Simulation summary

Crystal & Symmetry & Functional & Result \\
\hline
Sr3YTe4 & Cmmm & r2SCAN+rVV10 & interband ε2 (0.5 eV) 0.21; interband ε2 (0.75 eV) 0.50; interband ε2 (1 eV) 1.6; interband ε2 (1.25 eV) 0.86; interband ε2 (1.5 eV) 0.76; interband ε2 (2 eV) 0.60 \\
orthorhombic Y3AlSi3 & Cmcm & r2SCAN meta-GGA & interband ε2 (0.5 eV) 39; interband ε2 (0.75 eV) 17; interband ε2 (1 eV) 14; interband ε2 (1.25 eV) 17; interband ε2 (1.5 eV) 23; interband ε2 (2 eV) 18 \\
orthorhombic Ca4IrGa3 & Pmm2 & r2SCAN meta-GGA & interband ε2 (0.5 eV) 32; interband ε2 (0.75 eV) 35; interband ε2 (1 eV) 34; interband ε2 (1.25 eV) 21; interband ε2 (1.5 eV) 16; interband ε2 (2 eV) 14 \\
monoclinic Y6P3TeS2 & C2/m & r2SCAN meta-GGA & interband ε2 (0.5 eV) 11; interband ε2 (0.75 eV) 3.4; interband ε2 (1 eV) 5.4; interband ε2 (1.25 eV) 4.8; interband ε2 (1.5 eV) 2.3; interband ε2 (2 eV) 1.5 \\
Rh3CuAl4 & Pmmm & r2SCAN meta-GGA & interband ε2 (3 eV) 7.3; interband ε2 (5 eV) 6.7 \\
VRuAu & P4/nmm & r2SCAN meta-GGA & interband ε2 (0.5 eV) 83; interband ε2 (0.75 eV) 82; interband ε2 (1 eV) 61; interband ε2 (1.25 eV) 45; interband ε2 (1.5 eV) 35; interband ε2 (2 eV) 39 \\
orthorhombic Sc2Pd8Si & Immm & r2SCAN meta-GGA & interband ε2 (3 eV) 16; interband ε2 (5 eV) 8.2 \\
hexagonal Mg4Rh2GaSi & P-6m2 & r2SCAN meta-GGA & interband ε2 (0.5 eV) 15; interband ε2 (0.75 eV) 20; interband ε2 (1 eV) 15; interband ε2 (1.25 eV) 16; interband ε2 (1.5 eV) 14; interband ε2 (2 eV) 17 \\
L12 Cu3Au & Pm-3m & r2SCAN meta-GGA & interband ε2 (0.5 eV) 100; interband ε2 (0.75 eV) 35; interband ε2 (1 eV) 14; interband ε2 (1.25 eV) 5.9; interband ε2 (1.5 eV) 3.0; interband ε2 (2 eV) 8.3 \\
rhombohedral ordered Hf0.75Zr0.25Al2 & R3m & r2SCAN meta-GGA & interband ε2 (3 eV) 17; interband ε2 (5 eV) 12 \\
tetragonal Sr2Ca4As3F2 & I4/mmm & r2SCAN meta-GGA & interband ε2 (3 eV) 6.5; interband ε2 (5 eV) 7.6 \\
hcp Dy & P63/mmc & r2SCAN meta-GGA & interband ε2 (3 eV) 12; interband ε2 (5 eV) 3.5 \\